Calculated properties

1. B3 zinc oxide, (110)-oriented surface, 11.3 Å film: DFT-LDA calculated minimum direct band gap 1.056 eV; vs experimental value: bulk ZnO (zinc blende, F-43m): band gap 3.27 eV
2. hexagonal indium bismuthide (space group P6_3/mmc, No. 194), (11-20)-oriented surface, 6.5 Å film: DFT-LDA mean density of states in a window of roughly ±0.4 eV centred on E_F 0.612 states/eV per atom
3. Zn5CdS6 (space group P31m): SevenNet-0 (machine-learned potential) ΔE_mix vs. P63mc CdS and P63mc ZnS 6.881 meV/atom
4. monoclinic Hf4S5ClSe2 (space group Cm, No. 8), close pair: r²SCAN+D3(BJ) (remark: doubtful: the moment doesn't fit the electron count, so bands are partly filled on this k-mesh) total magnetization of the cell 0.667 μB, maximum local spin moment 0.044 μB
5. orthorhombic HfWVIrO8 (space group Pmmm, No. 47): DFT (PBE) (remark: doubtful: it includes the strain energy of another functional's geometry) ΔE_mix vs. Pmmm HfWV2O8 and Pmmm HfWIr2O8 11.44 meV/atom
6. orthorhombic RuCo3Si8 (space group Cmmm, No. 65): DFT (PBEsol) lattice parameter a 7.577 Å, b 10.94 Å, cell parameter along the c axis 3.782 Å, theoretical density 5.322 g cm⁻³, nearest-neighbor distance averaged over all atoms 2.305 Å, mean Co–neighbor distance (8 nearest neighbors) 2.310 Å
7. orthorhombic Fe2CoNi (space group Pmmm, No. 47), (110)-oriented surface, 8.2 Å film: EAM (force field) surface energy per unit area 1.59 J/m²
8. monoclinic Cd2ZnS3 (space group C2, No. 5): PET-OMat-S+D3(BJ) (machine-learned potential) volume 23.1 Å3/atom
9. trigonal Hf2Zr2S3Se5 (space group P3m1, No. 156): PBE+D3(BJ) lattice parameter a 3.684 Å, cell parameter along the c axis 23.78 Å
10. hexagonal KNbS2 (space group P6_3/mmc, No. 194), (11-20)-oriented surface, 6.8 Å film: HSE06@PBE (remark: doubtful: the step to a band edge, which was taken from another method's bands, may not hold here) EA 2.10 eV
11. rhombohedral InGaSSe (space group R3m, No. 160), freestanding sheet, 4 layers: r²SCAN+D3(BJ) (remark: doubtful) EA 5.72 eV
12. rhombohedral WSiC2 (space group R3m, No. 160): DFT (PBEsol) formation energy from the elements 0.30 eV atom⁻¹